When cubic Pt(100) on a tetragonal ZnSnSb2(100) substrate is calculated with r2SCAN+rVV10, the shortest film–substrate distance is 2.48 Å and the potential step due to the interface dipole is 1.07 eV.

We ran r2SCAN+rVV10 with HSE06 band edges on cubic Pt(100) on top of hexagonal YInO3(10-10) (remark: this method failed a lab check: a barrier's change between two metals on one substrate) and found that its Ec − EF at the interface is 1.12 eV and its EF − Ev at the interface is 2.45 eV.

We ran r2SCAN+rVV10 on YVO4(100) covered by Ga(010) (remark: this method failed a lab check: a work of adhesion's change between two substrates) and found that its ideal work of separation is 0.600 J/m2, its Wad (capped at 2γ_metal) is 0.601 J/m2 and its θc is 123 °.

We ran r2SCAN meta-GGA on AlOSc3 (space group #221) and found that its exothermicity of the reaction with Mg(s) is 0.00 eV per Mg atom and its first-step mass gain due to Mg uptake is 0.0 %.

We ran r2SCAN+rVV10 with HSE06 band edges on Fm-3m BaS(100) on I23 Bi12GeO20(100) and found that its barrier height for holes going from BaS to Bi12GeO20 is 0.817 eV and its barrier height for electrons going from Bi12GeO20 to BaS is 0.511 eV.

When AlHf5Sn3 (space group #193) is calculated with r2SCAN meta-GGA, the volume is 20.8 A^3/atom.

When the KC3H3O3 homobilayer is calculated with r2SCAN+rVV10 (remark: this method failed a lab check: normal stiffness), the layer-breathing force constant per unit area (Kz) is 30.6 GPa/nm.

We ran r2SCAN+rVV10 with HSE06 band edges on hexagonal BN(0001) grown on rhombohedral MgCN2(01-12) and found that its barrier height for holes going from BN to MgCN2 is -0.644 eV and its barrier height for electrons going from MgCN2 to BN is -0.153 eV.

We ran r2SCAN+rVV10 on hexagonal CdS(11-20) on a cubic Na2Se(110) substrate, lattice match 3 and found that its ideal work of separation is 0.435 J/m2, its shortest film–substrate distance is 2.65 Å and its potential step due to the interface dipole is 0.988 eV.

We ran HSE06+SOC on the AlP0.75Sb0.25/AlP interface, pseudomorphic on AlAs0.0625P0.9375(001) and found that its barrier height for electrons going from AlP0.75Sb0.25 to AlP is 0.0222 eV, its barrier height for holes going from AlP0.75Sb0.25 to AlP is 1.01 eV, its calculated band gap of AlP0.75Sb0.25 is 1.20 eV and its calculated band gap of AlP is 2.23 eV.

When Ga5Mn2 (space group #127) is calculated with r2SCAN meta-GGA, the shear modulus G is 60 GPa and the tensile modulus is 145 GPa.

We ran r2SCAN+rVV10 on In3ClF2 (space group P213) and found that its mass per unit volume is 5.00 g/cm3 and its cohesion energy is 3.34 eV per atom.

When cubic Au(100) on a tetragonal SnF4(001) substrate is calculated with r2SCAN+rVV10 (remark: this method failed a lab check: work of separation), the ideal work of separation is 0.388 J/m2.

When cubic Ti3AlN(100) on a tetragonal BaTiO3(100) substrate is calculated with r2SCAN+rVV10, the shortest film–substrate distance is 1.98 Å and the potential step due to the interface dipole is -0.788 eV.

When a Ru(0001) contact to single-layer GeSe is calculated with r2SCAN+rVV10 (remark: the sheet didn't stay whole), the work per unit area to rigidly separate the interface is 2.57 J/m2, the out-of-plane spacing between the 2D layer and the electrode is 2.26 Å, the contact work function is 5.16 eV and the sheet-induced vacuum level shift is -0.711 eV.

When cubic BaO(100) grown on orthorhombic SrSnO3(010) is calculated with r2SCAN+rVV10 with HSE06 band edges, the barrier height for holes going from BaO to SrSnO3 is 0.616 eV and the barrier height for electrons going from SrSnO3 to BaO is 0.269 eV.

We ran r2SCAN+rVV10 with HSE06 band edges on C2/c Y2GeO5(20-1) on Fd-3m Si(110) and found that its barrier height for holes going from Y2GeO5 to Si is -3.93 eV and its barrier height for electrons going from Si to Y2GeO5 is 0.813 eV.

We ran r2SCAN with HSE06 band edges on ZnS(001) contacted by AuGa2 (remark: this method failed a lab check: a barrier's change between two contacts on one III–V crystal; this method failed a lab check: a barrier's change between two nitrides or other such compounds on Si or Ge) and found that its Ec − EF at the interface is 1.11 eV and its EF − Ev at the interface is 2.25 eV.

When cubic NaF(100) on an orthorhombic AgCu2PS4(110) substrate is calculated with r2SCAN+rVV10, the ideal work of separation is 0.231 J/m2, the shortest film–substrate distance is 2.57 Å and the potential step due to the interface dipole is -0.503 eV.

We ran r2SCAN+rVV10 with HSE06 band edges on P63mc AlN(10-10) on I4/m CsAgO(110) and found that its barrier height for holes going from AlN to CsAgO is 1.53 eV and its barrier height for electrons going from CsAgO to AlN is 4.45 eV.

When cubic Pd(111) on top of hexagonal BeO(0001)A is calculated with r2SCAN+rVV10 with HSE06 band edges (remark: this method failed a lab check: a barrier's change between two metals on one substrate), the Ec − EF at the interface is 6.40 eV and the EF − Ev at the interface is 3.19 eV.

We ran r2SCAN+rVV10 with HSE06 band edges on orthorhombic Cr3C(010) on top of cubic Ge(111) (remark: this method failed a lab check: a barrier's change between two metals on one substrate) and found that its Ec − EF at the interface is 0.587 eV and its EF − Ev at the interface is 0.0835 eV.

We ran r2SCAN+rVV10 on hexagonal ZnO(11-20) on an orthorhombic Bi2SiO5(100) substrate and found that its shortest film–substrate distance is 1.95 Å and its potential step due to the interface dipole is -0.583 eV.

When hexagonal BeO(11-20) grown on cubic GaSb(110) is calculated with r2SCAN+rVV10 with HSE06 band edges, the barrier height for holes going from BeO to GaSb is -3.91 eV and the barrier height for electrons going from GaSb to BeO is 5.07 eV.